First-principles data

- Th2AlSi2 (Immm, No. 71): DFT-r2SCAN volume-normalised absorption cross-section of a small spherical particle in water over 400–700 nm 11 μm²/μm³, volume-normalised absorption cross-section of a small spherical particle in water over 700–1350 nm 4.3 μm²/μm³